amorphous multicomponent oxide with In, Ga and Zn cations in a mole ratio of 1:4:1, O atom (bonded to 2 Ga and 1 Zn at 1.84 to 1.94 Å), defect-free, quenched sample 8 by LAK on r²SCAN geometries (remark: such values missed their lab check; a learned potential made the glass) => C_Q(¹⁷O) 5.16 MHz